MgP₄O₈ (P-1) by HSE06 → ΔHf -1.43 eV atom⁻¹